Computed values

r2SCAN+rVV10 gives the reaction [C7H5O2]* + HfCl4 → Cl* + [C7H5O2]HfCl3 at a full inhibitor layer of benzoic acid (bound by PhCOOH + OH* → C7H5O2* + H2O; 3.4 per nm²) on a-SiO2 with an OH site density of 4.1 sites/nm² (1.45 nm² cell) (remark: an unconfirmed saddle; one patch of a glass that a learned potential made; the slab has a lower form) a reacting Hf-O distance at the transition state of 3.65 Å, a reacting Cl-Si distance at the transition state of 2.44 Å, a reacting Hf-Cl distance at the transition state of 2.56 Å and a reacting O-Si distance at the transition state of 1.87 Å.
r2SCAN+rVV10 gives the reaction [C6H15O3Si]* + HfCp2Me2 → Me* + [C6H15O3Si]Hf(C5H5)2Me* (HfCp2Me2 = bis(cyclopentadienyl)dimethylhafnium) at a full inhibitor layer of trimethoxy(propyl)silane (bound by Si(nPr)(OMe)3 → SiC6H15O3* + ½ H2; 1.9 per nm²) on clean Ru(0001) surface (1.57 nm² cell) (remark: an unconfirmed saddle) a reacting Hf-O distance at the transition state of 2.46 Å, a reacting Hf-C distance at the transition state of 2.62 Å and a reacting C-Ru distance at the transition state of 2.29 Å.
r2SCAN+rVV10 predicts that the reaction HfCl4 → HfCl3* + Cl* at a full inhibitor layer of 1,2,4-triazole (bound by triazole + OH* → C2H2N3* + H2O; 4.2 per nm²), less one molecule per cell, on a-HfO2 with an OH site density of 6.7 sites/nm² (1.19 nm² cell) (remark: an unconfirmed saddle; one patch of a glass that a learned potential made) has a reacting Hf-O distance at the transition state (shorter of two) of 2.07 Å, a reacting Hf-O distance at the transition state (longer of two) of 3.37 Å, a reacting Cl-Hf distance at the transition state (shorter of two) of 2.58 Å and a reacting Cl-Hf distance at the transition state (longer of two) of 2.89 Å.
r2SCAN+rVV10 gives the reaction [C7H5O2]* + Hf(NMe2)4 → NMe2* + [C7H5O2]Hf(NMe2)3* (Hf(NMe2)4 = tetrakis(dimethylamido)hafnium) at a full inhibitor layer of benzoic acid (bound by PhCOOH → C7H5O2* + ½ H2; 2.0 per nm²) on bare W(110) (1.48 nm² cell) a reacting Hf-O distance at the transition state of 2.16 Å, a reacting Hf-N distance at the transition state of 2.61 Å and a reacting N-W distance at the transition state of 2.57 Å.
r2SCAN+rVV10 predicts that the reaction HfCl4 → HfCl3* + Cl* at a full inhibitor layer of (dimethylamino)trimethylsilane (bound by SiMe3(NMe2) + H* → SiC3H9* + C2H7N; 2.8 per nm²), less one molecule per cell, on OH-terminated wz-CoO(0001), 5.7 bridge-bonded OH per nm², a model for cobalt's native oxide (1.40 nm² cell) has a reacting Hf-O distance at the transition state of 1.97 Å, a reacting Cl-Co distance at the transition state of 2.25 Å and a reacting Hf-Cl distance at the transition state of 3.58 Å.